DFT results

Calculations on the (110) face of cubic elemental iron (Fm-3m, no. 225) (6.0 Å film) with DFT-PBEsol (remark: doubtful) yield a surface energy of 3.62 J/m2. Experimentally, Fe (Im-3m) has a mean surface energy of 2.1 J/m² (generally measured just below the melting point).
With MEAM (force field), we obtain for the (111) surface of Cu3Pt (Pm-3m) (6.4 Å film) a surface energy of 1.39 J/m2.
Calculations on the (100) surface of Co2Pt3Ni (C2/m) (19.6 Å film) with SevenNet-0 (machine-learned potential) yield a surface energy of 1.50 J/m2.
With DFT-PBE, we obtain for the (10-10) face of 6H-zinc(II) sulfide (P63mc, no. 186) (11.1 Å film) a surface energy of 0.73 J/m2.
Calculations on the (11-20) face of rhombohedral aluminium oxide (R3m, no. 160) (4.5 Å film) with rigid-ion Morse (force field) yield a surface energy of 2.40 J/m2. As measured, Al2O3 (phase not stated) has a mean surface energy of 0.905 J/m² (polycrystal).
With DFT-PBEsol, we obtain for the (010) face of monoclinic In3Al2As4Sb (Cm, no. 8) (6.4 Å film) a surface energy of 0.64 J/m2.
Calculations on the (100) surface of TiWO5 (Pmn21) (9.5 Å film) with DFT-r2SCAN (remark: doubtful: it includes the strain energy of another functional's geometry) yield a surface energy of 0.87 J/m2.
With PW91, we obtain for the (100) face of orthorhombic HfPtGe2 (Pmn21, no. 31) (7.6 Å film) (remark: doubtful: it includes the strain energy of another functional's geometry) a surface energy of 1.28 J/m2.
Calculations on the (110) face of tetragonal ordered Mg0.5Cd0.5O (P4/mmm, no. 123) (6.9 Å film) with PET-OMAD-S (machine-learned potential) yield a surface energy of 0.59 J/m2.
Calculations on the (100) face of monoclinic TiTa2W3 (P2/m, no. 10) (8.4 Å film) with PET-OMAD-S (machine-learned potential) yield a surface energy of 3.25 J/m2.
Calculations on the (111) surface of Cs2SnI6 (Fm-3m) (7.0 Å film) with DFT (LDA) (remark: doubtful: it includes the strain energy of another functional's geometry) yield a surface energy of 0.09 J/m2.
With DFT-r2SCAN, we obtain for the (0001) face of alpha-quartz silicon dioxide (16.3 Å film) a surface energy of 2.57 J/m2. Experiment gives SiO2 (quartz, P3121) a mean surface energy of 0.78 J/m² (powder).
Calculations on the (110) surface of TaMo2 (Fmmm) (3.9 Å film) with DFT-PBE yield a surface energy of 2.94 J/m2.
Calculations on the (11-20) face of trigonal ordered InAs0.5P0.5 (P3m1, no. 156) (8.4 Å film) with BLYP (remark: doubtful: it includes the strain energy of another functional's geometry) yield a surface energy of 0.31 J/m2.
Calculations on the (11-20) face of rhombohedral Cu4Al3 (R-3m, no. 166) (5.4 Å film) with MACE-MPA-0 (machine-learned potential) yield a surface energy of 1.11 J/m2.
Calculations on the (11-20) face of trigonal Cd2HgS2Te (P3m1, no. 156) (4.3 Å film) with DFT-PBEsol yield a surface energy of 0.21 J/m2.
With DFT-PBEsol, we obtain for the (010) face of orthorhombic titanium diarsenide (Pnnm, no. 58) (16.4 Å film) a surface energy of 1.15 J/m2.
With DFT-PBE, we obtain for the (001) face of galena (lead sulphide) (9.0 Å film) a surface energy of 0.24 J/m2.
With PET-OMat-S+D3(BJ) (machine-learned potential), we obtain for the (100) face of monoclinic Y2Sc2InN5 (C2/m, no. 12) (9.4 Å film) a surface energy of 2.97 J/m2.
Calculations on the (110) face of monoclinic Li2ScAg2 (C2/m, no. 12) (6.9 Å film) with DFT-PBEsol yield a surface energy of 1.04 J/m2.
Calculations on the (110) surface of rock-salt PbSe (Fm-3m) (13.1 Å film) with DFT-PBE yield a surface energy of 0.28 J/m2.
With PBE+D3(BJ), we obtain for the (101) face of tetragonal copper(II) oxide (P42/mmc, no. 131) (10.1 Å film) (remark: doubtful: it includes the strain energy of another functional's geometry) a surface energy of 1.01 J/m2.
With DFT-r2SCAN, we obtain for the (001) surface of C49 HfSi2 (Cmcm) (7.3 Å film) (remark: doubtful: it includes the strain energy of another functional's geometry) a surface energy of 1.58 J/m2.
Calculations on the (11-20) face of trigonal NiCuAl (P3m1, no. 156) (5.3 Å film) with DFT-PBEsol yield a surface energy of 1.67 J/m2.
Calculations on the (11-20) surface of InGaAl2P4 (P3m1) (9.8 Å film) with SevenNet-0 (machine-learned potential) yield a surface energy of 0.62 J/m2.
Calculations on the (001) face of triclinic HfNF (P-1, no. 2) (15.9 Å film) with DFT-PBE yield a surface energy of 1.16 J/m2.
Calculations on the (100) face of α-ThSi2-type lanthanum disilicide (I41/amd, no. 141) (10.7 Å film) with DFT-PBEsol yield a surface energy of 1.18 J/m2.
With MS2, we obtain for the (11-20) face of trigonal CuInSSe (P3m1, no. 156) (4.0 Å film) (remark: doubtful: it includes the strain energy of another functional's geometry) a surface energy of 0.27 J/m2.
Calculations on the (11-20) face of hexagonal AgCuAl2O4 (P-6m2, no. 187) (5.8 Å film) with PBE+D4 (remark: doubtful: it includes the strain energy of another functional's geometry) yield a surface energy of 1.48 J/m2.
Calculations on the (0001) face of trigonal stannic oxide (P3221, no. 154) (6.3 Å film) with SCAN (remark: doubtful: it includes the strain energy of another functional's geometry) yield a surface energy of 1.01 J/m2.
With PET-OMat-S (machine-learned potential), we obtain for the (010) face of monoclinic HfWN2O2 (Pc, no. 7) (15.1 Å film) a surface energy of 0.83 J/m2.
Calculations on the (100) face of orthorhombic Ru2CuAl (Pmn21, no. 31) (4.3 Å film) with MACE-MPA-0 (machine-learned potential) yield a surface energy of 1.63 J/m2.